First-principles data

compound & space group & case & method & cell volume per atom [Å3/atom] \\
\hline
monoclinic Ba1 O6 Sr2 Zn3 & C2, #5 & at 3 gigapascals & rigid-ion Morse (force field) & 15 \\
tetragonal Pd1 Sb3 Zr2 & P-4m2, #115 & - & MACE-MPA-0 (machine-learned potential) & 22 \\